DFT results

r2SCAN+U+rVV10 predicts that Br2F2FeTl2 (space group C2/m) has a mean electron effective mass of 0.47 electron masses.